gaseous CHCl3 (name: trichloromethane) was studied in ωB97X-D3(BJ), where its E_ZPE equals 0.556 eV, its harmonic wavenumber of the lowest-frequency vibration equals 267 1/cm and its harmonic wavenumber of the highest-frequency mode equals 3202 1/cm.

Within ωB97X-D3(BJ), gaseous As(OH)3⁻ (doublet, in loosely held pieces, anion of: trihydroxyarsine) is found to have an E_ZPE of 1.098 eV, a harmonic wavenumber of the lowest-frequency vibration of 55 1/cm and a harmonic wavenumber of the highest-frequency mode of 3903 1/cm.

gaseous SiCl(NH2)3⁺ (doublet, cation of: triaminochlorosilane) was studied in ωB97X-D3(BJ), where its E_ZPE equals 2.213 eV.

gaseous ICl3 (name: iodine trichloride) was studied in ωB97X-D3(BJ), where its E_ZPE equals 0.092 eV.

Within ωB97X-D3(BJ), gaseous GaHBr⁺ (singlet, cation of: bromohydridogallium) is found to have an E_ZPE of 0.217 eV.

gaseous TeEt2⁻ (doublet, in loosely held pieces, anion of: diethyltellurium) was studied in ωB97X-D3(BJ) (remark: the ion is at best metastable), where its E_ZPE equals 3.413 eV.

gaseous Mo(NH2)3⁺ (triplet, cation of: triamidomolybdenum) was studied in ωB97X-D3(BJ), where its E_ZPE equals 2.084 eV.

gaseous Sn(NH2) (name: amidotin) was studied in ωB97X-D3(BJ), where its E_ZPE equals 0.651 eV.

gaseous tBu-amd⁻ (singlet, anion of: the neutral radical of the N,N'-di-tert-butylacetamidinato ligand) was studied in ωB97X-D3(BJ), where its E_ZPE equals 8.077 eV.

Within ωB97X-D3(BJ), gaseous PbCl2⁻ (doublet, anion of: lead dichloride) is found to have an E_ZPE of 0.036 eV.

Within ωB97X-D3(BJ), gaseous RuH2(CO)4⁺ (doublet, rearranged, cation of: tetracarbonyldihydridoruthenium) is found to have an E_ZPE of 1.322 eV.

gaseous ZrCl3(OCH2CF3)⁺ (doublet, rearranged, cation of: trichloro(2,2,2-trifluoroethoxo)zirconium) was studied in ωB97X-D3(BJ), where its E_ZPE equals 1.403 eV.

Within ωB97X-D3(BJ), gaseous PMe2⁻ (singlet, anion of: dimethylphosphorus) is found to have an E_ZPE of 1.986 eV.

Within ωB97X-D3(BJ), gaseous SiF2Br⁻ (singlet, anion of: bromodifluorosilyl radical) is found to have an E_ZPE of 0.154 eV.

Within ωB97X-D3(BJ), gaseous GaCl2Br (name: bromodichlorogallium) is found to have an E_ZPE of 0.098 eV.

gaseous HfCl2(OiPr)⁺ (singlet, cation of: dichloro(isopropoxo)hafnium) was studied in ωB97X-D3(BJ), where its E_ZPE equals 2.756 eV.

gaseous HfCl3I⁺ (doublet, cation of: trichloroiodohafnium) was studied in ωB97X-D3(BJ), where its E_ZPE equals 0.111 eV, its harmonic wavenumber of the lowest-frequency vibration equals 31 1/cm and its harmonic wavenumber of the highest-frequency mode equals 442 1/cm.

Within ωB97X-D3(BJ), gaseous Mo(OAc)2⁺ (quartet, cation of: bis(acetato)molybdenum) is found to have an E_ZPE of 2.811 eV.

gaseous RuF2(OH) (name: difluoro(hydroxo)ruthenium) was studied in ωB97X-D3(BJ), where its E_ZPE equals 0.468 eV, its harmonic wavenumber of the lowest-frequency vibration equals 151 1/cm and its harmonic wavenumber of the highest-frequency mode equals 3837 1/cm.

Within ωB97X-D3(BJ), gaseous NI⁺ (doublet, cation of: nitrogen monoiodide) is found to have an E_ZPE of 0.044 eV and a harm. freq. of 714 1/cm.

gaseous TiCl(OMe)3 (name: chlorotrimethoxotitanium) was studied in ωB97X-D3(BJ), where its E_ZPE equals 3.472 eV.

Within ωB97X-D3(BJ), gaseous CoH(chd)⁺ (doublet, rearranged, cation of: (1,3-cyclohexadiene)hydridocobalt) is found to have an E_ZPE of 3.699 eV.

Within ωB97X-D3(BJ), gaseous Ir(PF3)4⁺ (singlet, cation of: tetrakis(trifluorophosphine)iridium) is found to have an E_ZPE of 1.232 eV.

Within ωB97X-D3(BJ), gaseous YHCl2⁺ (doublet, cation of: dichlorohydridoyttrium) is found to have an E_ZPE of 0.106 eV.